DFT results

Q: What does DFT (PBEsol) give for a (100) film of WRh2Cu (about 8 Å thick ({110} on the underlying tetragonal axes), with Co for the outermost Cu)?
A: The magnetic moment per atom is 0.2 μB per atom.

Q: What does HSE06+D3(BJ) give for a sheet of RuInI6 (space group C2) (1 layer thick)?
A: The magnetic moment per atom is 0.1 μB per atom.

Q: What does LDA (VWN) give for Fe2CoNi2 (space group R-3m)?
A: The magnetic moment per atom is 1.5 μB per atom.

Q: What does DFT (PBEsol) give for the (110) surface of FePd2Cu (space group P4/mmm) (5.8 Å film)?
A: The magnetic moment per atom is 0.9 μB per atom.

Q: What does HSE06+D3 give for a sheet of AgCoCl3 (space group Cmc2_1) (N = 2 layers) (remark: not the ground state)?
A: The magnetic moment per atom is 0.6 μB per atom.

Task: estimate the HISS result for the HfMoO4(110) surface (space group I4_1/amd) (5.3-Å-thick slab).
Answer: magnetic moment per atom 0.3 μB per atom

Task: estimate the DFT (PBEsol) result for Ru5Ir6Co (space group Immm).
Answer: magnetic moment per atom 0.1 μB per atom

Task: estimate the mBEEF result for CsKOs2F12 (space group R-3m).
Answer: magnetic moment per atom 0.4 μB per atom

Task: estimate the HSE06 hybrid DFT result for the MnAl2(010) surface (space group Fddd) (9.8-Å-thick slab).
Answer: magnetic moment per atom 1.0 μB per atom

Q: What does HSE12s give for MnFe2Ni (space group P3m1)?
A: The magnetic moment per atom is 2.8 μB per atom.

Q: What does r2SCAN meta-GGA give for the (110) surface of TiNb2V (space group F-43m) (9.0 Å film) (remark: doubtful: the cells may be in different spin or electronic states, so their differences needn't come from the stated change)?
A: The magnetic moment per atom is 0.7 μB per atom.

Task: estimate the DFT (PBEsol) result for the Cs2VCl4Br2(101) surface (space group I4/mmm) (11.9-Å-thick slab).
Answer: magnetic moment per atom 0.1 μB per atom

Task: estimate the DFT (PBEsol) result for MnFeCu4Ga6 (space group I4/mmm).
Answer: magnetic moment per atom 0.1 μB per atom

Task: estimate the BEEF-vdW result for the Mn6Co5Ni(001) surface (space group Immm) (18.0-Å-thick slab).
Answer: magnetic moment per atom 2.2 μB per atom

Task: estimate the r2SCAN meta-GGA result for FeCo3Ni3 (space group I4mm).
Answer: magnetic moment per atom 1.5 μB per atom

Q: What does r2SCAN meta-GGA give for the Ir2CoAl(11-20) surface (space group P3m1) (8.1-Å-thick slab)?
A: The magnetic moment per atom is 0.5 μB per atom.